{"formula": "ZrAlFe4", "sg": "Pmma, No. 51", "case": "FM state", "xc": "DFT (PBEsol)", "unit-cell edge length a [Å]": 4.821, "b-axis length [Å]": 4.733, "cell parameter along the c axis [Å]": 6.759, "density [g/cm³]": 7.355, "mean NN distance [Å]": 2.463}